## amorphous phase of In-Ga-Zn-O with 10:1:1 cation stoichiometry, H atom (neighbours Ga at 1.64 Å (which has 4 O), In at 2.16 Å (5 O); nearest O at 2.61 and 2.66 Å) at an O vacancy holding one H (charge 0; as H on metal; the missing O was bonded to 3 In and 1 Ga; nearest metals Ga at 1.8 Å, In at 2.3 Å, In at 2.5 Å, In at 2.8 Å and In at 3.5 Å)
LAK on r2SCAN geometries results
remark: a learned potential made the glass; it may ionize in a larger cell; this form is never the stable one in HSE06
s-channel spin population in the atom's projector augmented-wave sphere: 0.006 electrons

## amorphous In-Ga-Zn oxide (In:Ga:Zn = 1:3:2), In atom (neighbours O at 2.10, 2.19, 2.20 and 2.51 Å; nearest metal Zn at 2.97 Å; 2.39 Å from the defect) with the most spin in its sphere at an O vacancy holding one H (charge 0; as H on metal; the missing O was bonded to 1 In and 2 Ga; nearest metals Ga at 1.8 Å, Ga at 2.0 Å, In at 2.4 Å, Zn at 3.3 Å and In at 3.6 Å)
LAK on r2SCAN geometries results
remark: a learned potential made the glass; this form is never the stable one in HSE06
s-channel spin population in the atom's projector augmented-wave sphere: 0.212 electrons
spin-up minus spin-down p occupancy of the atom's PAW sphere: 0.080 electrons
d component of the site-projected spin magnetisation (PAW sphere): 0.001 electrons